## NiCl2(10-14), reaction Ni* + 2 Cl* + NMe3(g) → Ni vacancy + NiCl2(NMe3)(g) at a top Ni atom (originally bonded to 5 Cl), 1.44 nm² cell
RPBE//r2SCAN+rVV10 results
remark: not checked against measurements
total reaction energy per atom removed: 0.62 eV

## bulk solid ZnO (P63mc), etch reaction ZnO(s) + 2 HCl(g) + CO(g) → ZnCl2(CO)(g) + H2O(g)
RPBE//r2SCAN+rVV10 results
remark: only r2SCAN+rVV10 has a lab check's verdict
total reaction energy per atom removed: -0.86 eV